First-principles data

According to harmonic transition-state theory on r2SCAN+rVV10//rev-vdW-DF2, cyclo[CH(SiI₂)CHCHCHCH](ads) → Cp(ads) + SiI₂(ads) on the Si-terminated (111) surface of C54-TiSi₂ (remark: the same calculation in rev-vdW-DF2 missed its lab check on barriers) has a log10 of the forward rate constant in s⁻¹ (200 °C) of 8.3, a log10 of the forward rate constant in s⁻¹ (300 °C) of 9.0 and a log10 of the forward rate constant in s⁻¹ (400 °C) of 9.6.